Computed values

crystal	symmetry	theory	ΔH_f [eV/atom]
Pd2AlGaTe8	P-1, triclinic	r2SCAN meta-GGA	-0.28